Computed values

Task: estimate the r2SCAN meta-GGA result for ZnTiZr2N (No. 123).
Answer: N 2p orbital occupancy per atom 4.1 and nitrogen 2p band centre (filled states only, Fermi level at zero) -5.23 eV

Task: estimate the r2SCAN+U+rVV10 result for CuBe2Cl6 (C2/c).
Answer: Cu 3d orbital occupancy per atom 9.4, band center ε_3d − E_VBM of occupied Cu states -3.29 eV, Cl 3p orbital occupancy per atom 5.4 and band center ε_3p − E_VBM of occupied Cl states -2.15 eV

Q: What does r2SCAN meta-GGA give for Ni9MnSi2 (No. 123)?
A: The Mn 3d orbital occupancy per atom is 5.7, the manganese 3d band centre (filled states only, Fermi level at zero) is -2.67 eV, the Ni 3d orbital occupancy per atom is 8.8, the nickel 3d band centre (filled states only, Fermi level at zero) is -2.25 eV, the Si 3p orbital occupancy per atom is 3.1 and the silicon 3p band centre (filled states only, Fermi level at zero) is -5.11 eV.

Q: What does r2SCAN meta-GGA give for Co2SrSi2 (No. 63)?
A: The Co 3d orbital occupancy per atom is 8.1, the cobalt 3d band centre (filled states only, Fermi level at zero) is -1.66 eV, the Si 3p orbital occupancy per atom is 3.2 and the silicon 3p band centre (filled states only, Fermi level at zero) is -3.20 eV.

Task: estimate the r2SCAN+rVV10 result for AgLa2Te4 (No. 11).
Answer: Ag 4d orbital occupancy per atom 9.8, silver 4d band centre (filled states only, Fermi level at zero) -5.32 eV, La 5d orbital occupancy per atom 1.9, La 4f orbital occupancy per atom 0.2, lanthanum 4f band centre (filled states only, Fermi level at zero) -2.12 eV and Te 5s orbital occupancy per atom 1.7

Q: What does r2SCAN meta-GGA give for AlNi5Si (No. 123)?
A: The Ni 3d orbital occupancy per atom is 8.9, the nickel 3d band centre (filled states only, Fermi level at zero) is -1.82 eV, the Al 3p orbital occupancy per atom is 2.5, the aluminum 3p band centre (filled states only, Fermi level at zero) is -3.88 eV, the Si 3p orbital occupancy per atom is 3.2 and the silicon 3p band centre (filled states only, Fermi level at zero) is -4.12 eV.

Task: estimate the r2SCAN meta-GGA result for Rh5Mn2GeB2 (No. 127).
Answer: Ge 4p orbital occupancy per atom 2.8, germanium 4p band centre (filled states only, Fermi level at zero) -4.78 eV, B 2p orbital occupancy per atom 2.4 and boron 2p band centre (filled states only, Fermi level at zero) -5.03 eV

Task: estimate the r2SCAN meta-GGA result for Zr3Ac2K2O10 (No. 139).
Answer: K 3p orbital occupancy per atom 6.0, band center ε_3p − E_VBM of occupied K states -11.72 eV, Ac 6d orbital occupancy per atom 1.0, band center ε_6d − E_VBM of occupied Ac states -2.42 eV, Ac 5f orbital occupancy per atom 0.4 and band center ε_5f − E_VBM of occupied Ac states -1.89 eV